{"formula": "anti-Ruddlesden-Popper Sr₄P₂O", "xc": "LDA", "calculated minimum vertical band gap [eV]": 1.176}
{"formula": "tetragonal NiZn", "xc": "PBE", "density of states within about 0.2 eV of the Fermi energy [states/eV per atom]": 0.297}
{"formula": "Ag₂CoSn", "sg": "No. 129", "case": "[001]–[110] shear strain: +3.6%", "xc": "PBEsol", "density of states within about 0.2 eV of the Fermi energy [states/eV per atom]": 0.472, "total energy per atom referenced to zero strain [meV/atom]": 2.109, "shear stress [GPa]": 1.286}
{"formula": "berlinite AlPO4", "sg": "P3121", "xc": "HSE06@PBE", "calculated minimum vertical band gap [eV]": 7.532}
{"formula": "Au₂SrSnO₄", "sg": "No. 164", "xc": "MACE-MPA-0 (machine-learned potential)", "cell volume per atom [Å³ per atom]": 17.7}
{"formula": "Sc₂GaN₃", "sg": "No. 164", "xc": "rev-vdW-DF2", "conduction-band effective mass [mₑ]": 0.40}
{"formula": "Ti₄NbN₅", "sg": "No. 166", "xc": "GFN1-xTB (tight binding)", "remark": "without LO-TO splitting", "highest phonon wavenumber at q = 0 (without LO–TO splitting) [cm-1]": 473}
{"formula": "cubic perovskite CsPbI₃", "xc": "PBEsol", "unit cell dimension a [Å]": 6.260, "theoretical density [g/cm³]": 4.879, "average distance from each atom to its closest neighbor [Å]": 3.389, "experiment": "a = 6.289 Å (cubic perovskite)"}